Computed values

PBEsol ΔSCF on r²SCAN+rVV10 geometries gives a surface Ga atom (bonded to 5 O, and to O of the adsorbate; 1.7 Å below the adsorbate-free surface's top heavy atom) beside the adsorbed product of the step O-Sn(NMe2)3* + H2O → O-Sn(NMe2)2(OH)* + HNMe2 (earlier: Sn(NMe2)4 binds at O-H and loses NMe2 as HNMe2) on β-phase Ga₂O₃ (010) facet with a hydroxyl layer of 5.8 terminally bound and 5.8 bridge-bonded OH per nm² (coverage 0.73 per nm²) (remark: its lab check passed, but had no case like this; the product may have lower forms) a ΔE_B(Ga 2p3/2) relative to the substrate line of -0.10 eV. HSE06 ΔSCF on r²SCAN+rVV10 geometries predicts that a surface Ga atom (bonded to 3 As, and to As of the adsorbate; 0.5 Å below the adsorbate-free surface's top heavy atom) beside intact adsorbed AsH3 on clean GaAs(110) (coverage 0.74 per nm²) (remark: its lab check passed, but had no case like this) has a ΔE_B(Ga 2p3/2) relative to the substrate line of 0.17 eV.